Computed values

When the point defect F$_{i}$ in Zn$_{7}$MgSe$_{8}$ in F$\bar{4}$3m (alloy with ordered site occupancies) is calculated with r2SCAN, the Q$_{Bader}$(F), q = +1 is -0.84 e and the Q$_{Bader}$(F), q = -1 is -0.89 e.
When fluorine interstitial in an amorphous Al$_{2}$O$_{3}$ capacitor stack with Ru(0001) electrodes (at a depth of 3.5 Å into the electrode from interface 2, 10.5×10¹³ cm⁻²) is calculated with LAK (remark: one site in one model), the atoms-in-molecules (AIM) net charge on the fluorine atom is -0.71 e.